DFT results

We ran r2SCAN+rVV10 on the reaction Hf-O-H* + SiCl4 → Hf-O-SiCl3* + HCl (next cycle's ligand exchange; following O-H* + HfCl4 → O-HfCl3* + HCl and then O-HfCl3* + H2O → O-HfCl2(OH)* + HCl and then O-HfCl2(OH)* + H2O → O-HfCl(OH)2* + HCl and then O-HfCl(OH)2* + H2O → O-Hf(OH)3* + HCl; the grafted Hf is bonded to one O and one OH of the surface) on silanol-terminated SiO2(101) in the α-cristobalite structure, αOH = 4.9 OH/nm² (single silanols only) (1.63 nm² simulation cell) and found that its r(Si-O), bond formed, in the product geometry is 1.59 angstrom and its r(H-O), bond formed, in the product geometry is 0.97 angstrom.